First-principles data

One impact of a neutral 35 eV Ar atom on uncovered Ru(0001) substrate (incident along the normal, aimed at a point 0.1 Å from the middle of the widest gap between the top atoms, on a line that passes 1.46 Å from Ru at the top and 1.58 Å from Ru at the top, slab at 0 K, at the moment of the greatest force on the projectile) was studied in r²SCAN molecular dynamics (remark: one trajectory, not a mean), where its force F exerted on the projectile equals 28.1 eV/Å, its projectile distance to the closest ruthenium atom equals 1.67 Å, its depth of the incident particle beneath the highest host atom (negative when above) equals -0.65 Å and its projectile kinetic energy equals 14.88 eV.
Within HSE06 ΔSCF on r²SCAN geometries, an In atom (with a share of the trapped electrons; neighbours O at 2.10, 2.13 and 2.14 Å; nearest metal In at 2.79 Å; 2.74 Å from the defect) at interstitial H (charge -1; as a hydroxyl; nearest metals Zn at 2.4 Å, Ga at 2.5 Å, Ga at 2.5 Å, In at 2.7 Å and Zn at 3.2 Å) in InGaZnO₄ in the amorphous state (remark: not checked against measurements; a learned potential made the glass; metals trap two of the electrons, and in HSE06 such forms are almost never as stable as charge +1; includes a lasting rearrangement of the glass; without the cell's charged background, about 0.2 eV higher per unit of positive charge) is found to have an In 3d core-level binding energy shift relative to the In average in the defect-free film of -0.30 eV.
A C atom (in C8H24N4Ta; bonded to 3 H and N; one of 8 alike) of reacted Ta(NMe2)5 (split into C8H24N4Ta (on O) and C2H6N (on Si)) on dehydrated a-SiO₂ surface carrying free OH groups (1.4 per nm²) alongside strained, exposed Si atoms (coverage 0.69 per nm²) was studied in HSE06 ΔSCF on r²SCAN+rVV10 geometries (remark: not checked against measurements; one small patch, and a learned potential made the glass; the surface is metastable, as it has a lower form; other products may be lower), where its core-level C 1s binding-energy shift (relative to C bonded to 3 H and N in gaseous Ta(NMe2)5) equals 0.23 eV.
Within r²SCAN ΔSCF on r²SCAN+rVV10 geometries, a C atom (in CO2; bonded to 2 O, and to Si of the surface) of reacted CO2 (inserted into a surface Si-Si bond) on Si(100)-(2×1) slab with one OH at the same end of every dimer in a row and one H at the opposite end (coverage 0.85 per nm²) (remark: other products may be lower; less sure, as electrons probably drifted into a level that the hole pulls down) is found to have a C 1s binding energy (referenced to the vacuum level of the adsorbate-free surface, calibrated to one measured line) of 291.87 eV.
The reaction [C5H7O2]* + HfCp(NMe2)3 → NMe2* + [C5H7O2]Hf(C5H5)(NMe2)2* (HfCp(NMe2)3 = (cyclopentadienyl)tris(dimethylamido)hafnium) at a full inhibitor layer of acetylacetone (enol) (bound by Hacac + OH* → C5H7O2* + H2O; 3.3 per nm²) on amorphous HfO₂ film surface with an areal OH density of 6.7/nm² (1.19 nm² cell) was studied in optB88-vdW//r²SCAN+rVV10 (remark: not checked against measurements; one patch of a glass that a learned potential made), where its ΔE_rxn (separated reactants → adsorbed products) equals 0.14 eV.